Simulation summary

compound & space group & case & functional & remark & result \\
\hline
Cd2 P3 Pb2 Sb1 & C2 & in the unit cell of Cd$_2$Sn$_2$P$_3$Sb & r2SCAN meta-GGA & - & lowest optical phonon at the zone centre (negative if imaginary) 34.39 cm⁻¹ \\
K1 S2 Tb1 & R$\bar{3}$m & - & HSE06 hybrid DFT & - & largest spin moment on one atom 5.899 μB \\
Ge2 Nb3 Si1 Ti3 & P$\bar{6}$2m & - & PET-OMat-S (machine-learned potential) & - & formation energy -0.63 eV per atom \\
Ga2 S1 Se2 & Cm & -4.5% (100) biaxial strain, out-of-plane dimension fixed & r2SCAN+D3(BJ) & - & mean distance to the nearest neighbour 2.334 Å; shortest distance from S to its first shell of neighbours 2.246 Å; longest distance from S to its first shell of neighbours 2.503 Å \\
rock-salt NbC & Fm-3m & +2% biaxial strain in the (110) plane & HSE06 hybrid DFT & doubtful & energy relative to the unstrained cell 16.99 meV/atom \\
Pb2 S2 Sn1 Te1 & P$\bar{3}$m1 & at 2 GPa & DFT (PBEsol) & - & lowest optical phonon at the zone centre (negative if imaginary) 45.74 cm⁻¹ \\
S3 Te1 Ti1 W1 & P3m1 & - & rVV10 & - & density of states within about 0.2 eV of the Fermi level 0.468 states/eV per atom; spin polarisation near the Fermi level 24.89 %; shear modulus (Hill average) 25.56 GPa; Young's modulus (Hill average) 65.71 GPa; elastic constant C11 159.5 GPa; elastic constant C12 44.09 GPa \\
ordered Hf$_{0.5}$Zr$_{0.5}$N & I4$_1$/amd & - & SOGGA & - & volume 11.5 Å³ per atom \\